According to LDA, SrPtPb3 [I4mm] (at 5 GPa) has a V/N of 26.1 Å3/atom.